First-principles data

According to vdW-DF2, a neutral magnesium vacancy defect (site 1 of 3) in Mg$_{3}$CdZn$_{3}$O$_{7}$ (Cm) (28-atom simulation cell, with respect to the elemental phases) (remark: doubtful: it includes the strain energy of another functional's geometry) has a defect formation energy of 8.51 eV.
According to r2SCAN+D3(BJ)-ATM, Se substituting for O (site 2 of 3) in Ba2Sc2O5 (Pbam) (1 in 20) has an energy of substitution of 4.20 eV.